{"compound": "gaseous Ru(OMe)3", "system": "name: trimethoxoruthenium", "method": "binary-encounter-Bethe (BEB) theory on Hartree-Fock orbitals with an ωB97M-V threshold", "remark": "not checked against measurements; its ionization threshold is unsure; Hartree-Fock's electronic state may differ from DFT's", "total electron-impact ionization cross section at 10 eV [Å²]": 0.135, "total electron-impact ionization cross section at 12 eV [Å²]": 0.378, "total electron-impact ionization cross section at 15 eV [Å²]": 1.68, "total electron-impact ionization cross section at 20 eV [Å²]": 4.83, "total electron-impact ionization cross section at 30 eV [Å²]": 10.3, "total electron-impact ionization cross section at 50 eV [Å²]": 15.4}
{"compound": "one Nb atom on free-standing monolayer h-BN with a divacancy", "method": "rev-vdW-DF2 on r2SCAN+rVV10 geometries", "remark": "the same calculation in r2SCAN+rVV10 missed its lab check", "E_bind at the most favourable binding site, free-atom reference, positive when bound [eV]": 9.41, "saddle-point energy for passing through, measured from the free-atom limit [eV]": -8.33, "relative energy of the deepest site (zero: adatom on pristine sheet) [eV]": -8.37, "energy relative to an adatom on the pristine sheet at the transition state for passing through [eV]": -7.29}
{"compound": "β-Si3N4", "system": "point defect Sn_Si, charge -1, spin 1/2, about Cs symmetry, nucleus: Si with 4 N at 1.67 to 1.76 Å, 3.02 Å from the atom with the most spin, mean of 2 alike", "method": "DFT-HSE06", "remark": "this charge is never the stable one; the isotropic part lacks core polarization", "isotropic hyperfine constant a(²⁹Si) [MHz]": 4.50, "²⁹Si dipolar hyperfine coupling T (A∥ = a_iso + 2T) [MHz]": -1.15}
{"compound": "amorphous In-Ga-Zn-O (In:Ga:Zn = 1:1:2)", "system": "Zn atom (bonded to 4 O; 3.07 Å from the defect) at an O vacancy holding two H (charge 0; as two H on metals; the missing O was bonded to 2 In and 2 Zn; nearest metals Zn at 2.1 Å, Zn at 2.2 Å, In at 2.2 Å, In at 2.5 Å and Zn at 3.5 Å)", "method": "LAK on r2SCAN geometries", "remark": "such values missed their lab check; a learned potential made the glass", "electric quadrupole interaction constant C_Q(⁶⁷Zn) [MHz]": 26.7}
{"compound": "short-circuited metal-insulator-metal stack (metal: Pt(111), insulator: wurtzite Al0.67Sc0.33N(0001))", "system": "8 cation planes thick, ordered alloy with zigzag chains of the rarer cation, fcc Pt strained to fit the film, abrupt single-domain model, with Al in place of all the outermost cations at its top interface, polarized away from the top interface", "method": "TASK on r2SCAN+rVV10 geometries", "remark": "not checked against measurements", "out-of-plane electric field Ez inside the film (negative if antiparallel to P) [MV/cm]": 1.3}
{"compound": "cubic diamond (C)", "system": "point defect Ce_C, BTE-RTA, T = 300 K, q = +2, n_def = 1e20 cm⁻³, carrier-phonon scattering not included", "method": "r2SCAN + T-matrix and Boltzmann transport", "remark": "this method missed its lab check on dopants that give free carriers", "frequency below which phonons carry 50% of the heat [THz]": 12, "phonon MFP at 50% thermal conductivity accumulation [nm]": 100}
{"compound": "hydroxylated monoclinic HfO2(-111) with terminal and bridging OH densities of 2.3 and 2.3 nm⁻² respectively", "system": "band of the Hf-Cl stretch of Cl bonded to Hf (mixed with the skeletal bend at Hf bonded to seven O; 2 modes per cell) at the reacting site after the step O-HfCl3* + H2O → O-HfCl2(OH)* + HCl (earlier: HfCl4 binds at O-H and loses Cl as HCl), cell area 1.3 nm²", "method": "DFT-PBEsol", "remark": "such values missed their lab check in r2SCAN+rVV10; the product may have lower forms; less sure, as it couples to atoms that were held", "intensity-weighted average harmonic wavenumber [cm⁻¹]": 352}
{"compound": "the gas-phase ion-pair formation e⁻ + BiH → Bi⁺ + H⁻ + e⁻", "method": "PBE0-D3(BJ)//ωB97X-D3(BJ)", "remark": "not checked against measurements; an atom's spin-orbit lowering may be too small", "reaction threshold energy from thermochemistry at 0 K [eV]": 8.96}
{"compound": "(21-32) TB in hcp-Re", "method": "r2SCAN + Landauer transport", "remark": "this method missed its lab check", "RA product [fΩ m²]": 1.22, "mean electron reflectance [%]": 58.9, "Landauer conductance per unit area [×10¹⁵ S/m²]": 0.4823}
{"compound": "MgAg2Cd", "space_group": "Fm-3m", "method": "LAK", "remark": "not checked against measurements", "resistivity–mean free path product, constant-λ approximation [×10⁻¹⁶ Ω m²]": 9.33}
{"compound": "amorphous In-Ga-Zn oxide (In:Ga:Zn = 5:1:6)", "system": "O atom (bonded to 1 In and 3 Zn; 3.32 Å from the defect) at an O vacancy (charge 0; the missing O was bonded to 1 In, 1 Ga and 1 Zn; nearest metals Ga at 1.5 Å, Zn at 1.7 Å, In at 2.4 Å, Zn at 3.2 Å and In at 3.7 Å)", "method": "DFT-r2SCAN", "remark": "such values missed their lab check; a learned potential made the glass", "electric quadrupole coupling constant C_Q of the O-17 nucleus [MHz]": 1.34, "quadrupole asymmetry parameter η": 0.20}
{"compound": "4H-SiC", "system": "nearest-neighbor C_Si–P_Si pair, 4H polytype, charge +1, C1 symmetry, local vibrational mode: the 4th highest of 7, mostly of atoms other than the defect's C and P, in a phonon gap", "method": "DFT-r2SCAN", "E_kin(atom)/E_kin(mode) for one C at 1.67 Å from the defect C": 0.22, "mode KE fraction on one C (1.84 Å from defect P)": 0.13, "E_kin(atom)/E_kin(mode) for C at 1.68 Å from the defect's C (higher ratio of 2 such atoms)": 0.11, "KE(defect C)/KE(mode)": 0.08, "mode localisation by kinetic energy fraction on the more weakly participating of 2 C neighbours 1.68 Å from the defect's C": 0.07, "E_kin(atom)/E_kin(mode) for one C at 1.72 Å from the defect C": 0.06}
{"compound": "amorphous In-Ga-Zn-O (In:Ga:Zn = 2:2:1)", "system": "O atom (bonded to 3 In and 1 Ga at 1.84 to 2.27 Å), defect-free, melt-quenched sample 8", "method": "r2SCAN with semicore states", "remark": "such values missed their lab check; a learned potential made the glass", "electric quadrupole coupling constant C_Q of the O-17 nucleus [MHz]": -2.65}
{"compound": "elementary step *SiH2F2 → *SiH2F + *F on the Si/Ti-terminated (131) facet of TiSi2 (C54 structure, a < b < c)", "method": "harmonic transition-state theory on r2SCAN+rVV10//rev-vdW-DF2", "remark": "the same calculation in rev-vdW-DF2 missed its lab check on barriers", "log10 kf(200 °C) in s⁻¹": 10.4, "log10 kf(300 °C) in s⁻¹": 10.8, "log10 kf(400 °C) in s⁻¹": 11.1, "log10 kb (s⁻¹ per site, unit coverages) at 300 °C": 1.8, "log10 of the reaction probability per gas-surface collision at 300 °C": 0.0}
{"compound": "NH2-terminated α-cristobalite SiO2(101) (4.9 NH2/nm²)", "system": "band of the Si-N stretch of NH2 bonded to Hf and Si (mixed with the motion of the slab's own bonds; one mode per cell) at the reacting site after the step N-H* + Hf(NEtMe)4 → N-Hf(NEtMe)3* + HNEtMe, cell area 1.6 nm²", "method": "rev-vdW-DF2", "remark": "not checked against measurements; one of several forms of this termination; the product may have lower forms; less sure, as it couples to atoms that were held", "absolute IR intensity A per cell (E-field perpendicular to the surface) [km/mol]": 71}
{"compound": "scission of surface-bound CH3C(O)2CC(CH)O into surface-bound CH3C(O)O and CHC(C)O on Ru(10-15)", "method": "rev-vdW-DF2", "remark": "this method missed its lab check", "activation energy (Ea) relative to the adsorbed reactant state [eV]": 0.73}